gaseous SMe, name: methanethiyl radical by B2GP-PLYP-D3(BJ)//ωB97X-D3(BJ) (remark: not checked against measurements) -> IP_ad (cation rearranges during geometry optimization) 7.91 eV
Al7BN8 in Cm, interstitial Li, an ordered alloy by DFT-r2SCAN -> QTAIM charge of the Li atom with the defect in the +1 charge state 0.84 e, QTAIM charge of the Li atom with the defect in the 0 charge state 0.85 e
short-circuited metal-insulator-metal stack (metal: W(110), insulator: wurtzite AlN(0001)), 8 cation planes thick, bcc W strained to fit the film, abrupt single-domain model, polarized from bottom to top, with one N vacancy in the layer of cation plane 7 from the bottom, one per 42 Å², neutral cell, planes counted from the interface that the polarization points away from by r2SCAN+rVV10 (remark: not checked against measurements) -> energy shift of the bands in cation layer 7 upon defect formation (E_F set to zero) -1.16 eV, energy shift of the bands in cation layer 8 upon defect formation (E_F set to zero) -0.30 eV
V_O near the interface of m-ZrO₂ (001) over amorphous SiO₂, 1.8 Å into the monoclinic ZrO2 from interface 2, at a site bonded to 3 Zr by DFT-HSE06 (remark: one site in one model) -> spin-only total magnetic moment of the supercell, charge state +2 0.00 Bohr magnetons, d_min(Zr–Zr) across the vacancy, q = +2 3.85 Å
HfSiO4 in I41/amd, B on Si's site next to B on Si's site, charge -1, spin 1/2, about C1 symmetry, nucleus: O with 1 B at 1.63 Å and 2 Hf at 2.31 to 2.32 Å, with the most spin by DD-PBE0 on HSE06 geometries (remark: this charge is never the stable one) -> ¹⁷O isotropic hyperfine coupling constant -56.1 MHz, axial component of the ¹⁷O hyperfine tensor, (A∥ − A_iso)/2 -129 MHz, ¹⁷O quadrupole coupling constant -13.6 MHz, N↑ − N↓ in the atom's Voronoi cell 0.864 electrons
alpha-gallium nitride, B–Mg complex (B_Ga–Mg_Ga), charge 0, C1 symmetry, local vibrational mode: the 3rd highest of 9, mostly of atoms other than the defect's B by DFT-r2SCAN -> harmonic frequency ω 802 cm⁻¹, mode wavenumber in the harmonic approximation (defect B as B-10 rather than B-11) 805 cm⁻¹
single Ru adatom at a close-packed step on vicinal Au(100) by transition-state theory on RPBE with r2SCAN+rVV10's prefactor (remark: the same calculation in r2SCAN+rVV10 missed its lab check on barriers; the adatom is metastable, as it's lower once it enters or rearranges the surface) -> terrace hopping rate per path at 25 °C 7.3e-06 s⁻¹, terrace hopping rate per path at 100 °C 0.027 s⁻¹, terrace hopping rate per path at 250 °C 310 s⁻¹, terrace hopping rate per path at 400 °C 56000 s⁻¹
O-vacancy defect close to the Al₂O₃-on-InAs(001) interface (InAs termination: In), 0.4 Å into the amorphous Al2O3 from interface 1, the upper cation-terminated (001) face of InAs against Al2O3, total charge 0, reaction: the O vacancy + H2 → 2 H on its cations by r2SCAN + harmonic transition-state theory (remark: one path at one site in one model; the H2 is bound to the site; an end point may not be fully relaxed; may include a change elsewhere in the stack; only H's modes are counted, with one too many at the saddle; no tunnelling; not checked against measurements) -> k_H/k_D for the reverse reaction at 125 °C 0.9, k_H/k_D for the reverse reaction at 400 °C 0.9